At the transition-state theory on HSE06-D3(BJ)//r²SCAN+rVV10 level, the reaction O-H* + AlCl3 → O-AlCl2* + HCl on amorphous SiO$_2$ with a methylated surface, used as a model of SiOCH, having 2.8 Si-CH$_3$ and 1.4 OH per square nanometer (1.45 nm² periodic slab, gas held at 10 Pa) (remark: r2SCAN+rVV10 missed its lab check on sticking probabilities; a lower path may exist; one patch of a glass that a learned potential made; the slab may have a lower form) shows a common logarithm of the net per-site reaction rate in s⁻¹ at 150 °C, competition from other reactions ignored of 3.4, a common logarithm of the net per-site reaction rate in s⁻¹ at 250 °C, competition from other reactions ignored of 4.3, a common logarithm of the net per-site reaction rate in s⁻¹ at 350 °C, competition from other reactions ignored of 4.2 and a common logarithm of the net per-site reaction rate in s⁻¹ at 450 °C, competition from other reactions ignored of 4.1.